Simulation summary

r2SCAN + SOC predicts that n-type conduction in PrBr3 (praseodymium(III) bromide) (P6_3/m, #176) has a highest power factor over relaxation time (with a coefficient of at least 100 microvolt per K, 300 K) of 4.6 ×10¹⁰ W/(m K² s).
r2SCAN + SOC gives n-type conduction in BaNbO3 (P6_3/mmc, #194) (remark: The undoped crystal's own electrons and holes change the coefficient by 10 μV/K or more up to 10¹⁹ per cm³ at 300 K, up to 10²⁰ at 600 K and up to 10²¹ at 900 K, and the second set's often at heavier doping and lower temperature too. Those values, of which some even have their sign reversed, hang on the gap, and on giving electrons and holes the same relaxation time. r2SCAN usually makes a gap too narrow. HSE06 gives these bands a gap of 0.84 eV) a highest power factor over relaxation time (300 K) of 8.1 ×10¹⁰ W/(m K² s), a highest power factor over relaxation time (600 K) of 23 ×10¹⁰ W/(m K² s) and a highest power factor over relaxation time (900 K) of 35 ×10¹⁰ W/(m K² s).
HSE06 + SOC gives n-type conduction in BaAg2TiS4 (I222, #23) a highest power factor over relaxation time (300 K) of 5.6 ×10¹⁰ W/(m K² s), a highest power factor over relaxation time (600 K) of 18 ×10¹⁰ W/(m K² s) and a highest power factor over relaxation time (900 K) of 28 ×10¹⁰ W/(m K² s).
r2SCAN + SOC predicts that holes in the valence band of Hg3TeS2 (Cc, #9) (remark: The undoped crystal's own electrons and holes change the coefficient by 10 μV/K or more up to 10¹⁹ per cm³ at 300 K, up to 10²⁰ at 600 K and up to 10²⁰ at 900 K, and the second set's often at heavier doping and lower temperature too. Those values, of which some even have their sign reversed, hang on the gap, and on giving electrons and holes the same relaxation time. r2SCAN usually makes a gap too narrow) has a highest power factor over relaxation time (with a coefficient of at least 100 microvolt per K, 300 K) of 5.8 ×10¹⁰ W/(m K² s).
HSE06 + SOC gives holes in the valence band of Li4NH (lithium nitride hydride) (I4_1/a, #88) a highest power factor over relaxation time (300 K) of 25 ×10¹⁰ W/(m K² s), a highest power factor over relaxation time (600 K) of 38 ×10¹⁰ W/(m K² s) and a highest power factor over relaxation time (900 K) of 41 ×10¹⁰ W/(m K² s).
r2SCAN + SOC gives n-type conduction in Al2S3 (aluminium sulfide) (R-3c, #167) a highest power factor over relaxation time (300 K) of 5.8 ×10¹⁰ W/(m K² s), a highest power factor over relaxation time (600 K) of 20 ×10¹⁰ W/(m K² s) and a highest power factor over relaxation time (900 K) of 40 ×10¹⁰ W/(m K² s).
HSE06 + SOC predicts that holes in the valence band of Ba3Sc2MoO9 (P-3m1, #164) has a highest power factor over relaxation time (300 K) of 26 ×10¹⁰ W/(m K² s), a highest power factor over relaxation time (600 K) of 46 ×10¹⁰ W/(m K² s) and a highest power factor over relaxation time (900 K) of 56 ×10¹⁰ W/(m K² s).
HSE06 + SOC predicts that holes in the valence band of SrBi2Ta2O9 (SBT) (Cmc2_1, #36) has a highest power factor over relaxation time (300 K) of 17 ×10¹⁰ W/(m K² s), a highest power factor over relaxation time (600 K) of 29 ×10¹⁰ W/(m K² s) and a highest power factor over relaxation time (900 K) of 36 ×10¹⁰ W/(m K² s).
HSE06 + SOC predicts that n-type conduction in Ag2CuPSe4 (I-4, #82) has a highest power factor over relaxation time (with a coefficient of at least 100 microvolt per K, 300 K) of 1.4 ×10¹⁰ W/(m K² s) and a highest power factor over relaxation time (with a coefficient of at least 100 microvolt per K, 600 K) of 4.0 ×10¹⁰ W/(m K² s).
r2SCAN + SOC predicts that holes in MgBe2S3 (Cc) has a highest power factor over relaxation time (with a coefficient of at least 100 microvolt per K, 300 K) of 16 ×10¹⁰ W/(m K² s).
HSE06 + SOC predicts that n-type conduction in Ca2As (I4/mmm, #139) has a highest power factor over relaxation time (with a coefficient of at least 100 microvolt per K, 900 K) of 23 ×10¹⁰ W/(m K² s).
r2SCAN + SOC gives holes in the valence band of CoSi3P3 (P2_1, #4) (remark: The undoped crystal's own electrons and holes change the coefficient by 10 μV/K or more up to 10¹⁸ per cm³ at 900 K, and the second set's often at heavier doping and lower temperature too. Those values hang on the gap, and on giving electrons and holes the same relaxation time. r2SCAN usually makes a gap too narrow. HSE06 gives these bands a gap of 1.87 eV) a highest power factor over relaxation time (300 K) of 17 ×10¹⁰ W/(m K² s), a highest power factor over relaxation time (600 K) of 22 ×10¹⁰ W/(m K² s) and a highest power factor over relaxation time (900 K) of 24 ×10¹⁰ W/(m K² s).
r2SCAN + SOC gives electrons in AgCuAl2Se4 (I-42m) a highest power factor over relaxation time (300 K) of 1.6 ×10¹⁰ W/(m K² s), a highest power factor over relaxation time (600 K) of 4.4 ×10¹⁰ W/(m K² s) and a highest power factor over relaxation time (900 K) of 7.9 ×10¹⁰ W/(m K² s).
HSE06 + SOC gives holes in the valence band of ordered BaTe0.5Se0.5 (Pmmn, #59) a highest power factor over relaxation time (300 K) of 8.3 ×10¹⁰ W/(m K² s), a highest power factor over relaxation time (600 K) of 22 ×10¹⁰ W/(m K² s) and a highest power factor over relaxation time (900 K) of 37 ×10¹⁰ W/(m K² s).
r2SCAN + SOC gives holes in the valence band of ordered In0.2Al0.8Sb (Imm2, #44) a highest power factor over relaxation time (300 K) of 5.6 ×10¹⁰ W/(m K² s), a highest power factor over relaxation time (600 K) of 15 ×10¹⁰ W/(m K² s) and a highest power factor over relaxation time (900 K) of 26 ×10¹⁰ W/(m K² s).
HSE06 + SOC gives n-type conduction in InVO4 (indium vanadate) (Cmcm, #63) a highest power factor over relaxation time (300 K) of 11 ×10¹⁰ W/(m K² s), a highest power factor over relaxation time (600 K) of 23 ×10¹⁰ W/(m K² s) and a highest power factor over relaxation time (900 K) of 31 ×10¹⁰ W/(m K² s).
r2SCAN + SOC predicts that holes in the valence band of Ba3GeO (Pnma, #62) (remark: The undoped crystal's own electrons and holes change the coefficient by 10 μV/K or more up to 10¹⁹ per cm³ at 600 K and up to 10²⁰ at 900 K, and the second set's often at heavier doping and lower temperature too. Those values hang on the gap, and on giving electrons and holes the same relaxation time. r2SCAN usually makes a gap too narrow. HSE06 gives these bands a gap of 0.57 eV) has a highest power factor over relaxation time (300 K) of 15 ×10¹⁰ W/(m K² s), a highest power factor over relaxation time (600 K) of 38 ×10¹⁰ W/(m K² s) and a highest power factor over relaxation time (900 K) of 55 ×10¹⁰ W/(m K² s).
r2SCAN + SOC predicts that n-type conduction in thortveitite-type magnesium pyroarsenate has a highest power factor over relaxation time (300 K) of 2.7 ×10¹⁰ W/(m K² s), a highest power factor over relaxation time (600 K) of 7.4 ×10¹⁰ W/(m K² s) and a highest power factor over relaxation time (900 K) of 13 ×10¹⁰ W/(m K² s).
HSE06 + SOC predicts that electrons in elpasolite Cs2KScCl6 (Fm-3m) has a highest power factor over relaxation time (300 K) of 21 ×10¹⁰ W/(m K² s), a highest power factor over relaxation time (600 K) of 22 ×10¹⁰ W/(m K² s) and a highest power factor over relaxation time (900 K) of 20 ×10¹⁰ W/(m K² s).
r2SCAN + SOC predicts that holes in ZnTiN2 (I-42d) has a highest power factor over relaxation time (with a coefficient of at least 100 microvolt per K, 300 K) of 19 ×10¹⁰ W/(m K² s).
r2SCAN + SOC predicts that holes in ZnInGaTe2Se2 (C2) has a highest power factor over relaxation time (300 K) of 8.6 ×10¹⁰ W/(m K² s), a highest power factor over relaxation time (600 K) of 26 ×10¹⁰ W/(m K² s) and a highest power factor over relaxation time (900 K) of 40 ×10¹⁰ W/(m K² s).
HSE06 + SOC predicts that holes in Sr3Al3NbSi2O14 (P321) has a highest power factor over relaxation time (300 K) of 16 ×10¹⁰ W/(m K² s), a highest power factor over relaxation time (600 K) of 15 ×10¹⁰ W/(m K² s) and a highest power factor over relaxation time (900 K) of 15 ×10¹⁰ W/(m K² s).
r2SCAN + SOC predicts that holes in the valence band of BeAs2 (P2_1/c, #14) (remark: The undoped crystal's own electrons and holes change the coefficient by 10 μV/K or more up to 10¹⁸ per cm³ at 900 K, and the second set's often at heavier doping and lower temperature too. Those values hang on the gap, and on giving electrons and holes the same relaxation time. r2SCAN usually makes a gap too narrow. HSE06 gives these bands a gap of 1.40 eV) has a highest power factor over relaxation time (300 K) of 10 ×10¹⁰ W/(m K² s), a highest power factor over relaxation time (600 K) of 21 ×10¹⁰ W/(m K² s) and a highest power factor over relaxation time (900 K) of 33 ×10¹⁰ W/(m K² s).
r2SCAN + SOC predicts that n-type conduction in Cs2SiP2 (Ibam, #72) has a highest power factor over relaxation time (300 K) of 23 ×10¹⁰ W/(m K² s), a highest power factor over relaxation time (600 K) of 47 ×10¹⁰ W/(m K² s) and a highest power factor over relaxation time (900 K) of 63 ×10¹⁰ W/(m K² s).